Within r²SCAN+rVV10, the band of the O-H stretch of weakly hydrogen-bonded OH bonded to Hf and Si (one mode per cell) at the reacting site after the step Si-O-H* + HfCl4 → Si-O-HfCl3* + HCl (earlier: SiCl4 binds at O-H and loses Cl as HCl, then H2O replaces the grafted group's Cl with OH, releasing HCl (three times)) on α-cristobalite SiO2(101) with 4.9 single silanols per nm² (1.6 nm² cell) (remark: the product may have lower forms) is found to have a mean internuclear distance r of the bonds taking part in the stretch of 0.975 Å, a Cartesian interatomic force constant along the bond of 43.9 eV/Å² and a H···O hydrogen-bond length of 2.45 Å.
The band of the C-C stretch of CH bonded to two C and Rh (mixed with the bend of CH bonded to two C and Rh; the highest in wavenumber of 3 such; 2 modes per cell) at the reacting site after the step RuCp2 → Ru(C5H5)* + C5H5* on pristine Rh(111) (1.0 nm² cell) was studied in DFT (PBEsol) (remark: the product may have lower forms), where its mean internuclear distance r of the bonds taking part in the stretch equals 1.463 Å.
The band of the Mo-O stretch of O bonded to Mo (one mode per cell) at the reacting site after the step MoO2Cl* → MoO2* + Cl* (earlier: MoO2Cl2 dissociates at its bond to Cl) on bare Ru(0001) (1.0 nm² cell) was studied in r²SCAN+rVV10 (remark: the product may have lower forms), where its mean internuclear distance r of the bonds taking part in the stretch equals 1.699 Å and its Cartesian interatomic force constant along the bond equals 44.1 eV/Å².
Within rev-vdW-DF2, the band of the Pt-C stretch of CH3 bonded to Pt (mixed with the Pt-C stretch of CH3 bonded to two Mo and Pt; one mode per cell) at the reacting site after the step Pt(MeCp)Me3 → Pt(MeCp)Me2* + Me* on pristine Mo(110) (1.1 nm² cell) (remark: other bonds also changed, which the equation doesn't show; the product may have lower forms) is found to have a mean internuclear distance r of the bonds taking part in the stretch of 2.123 Å.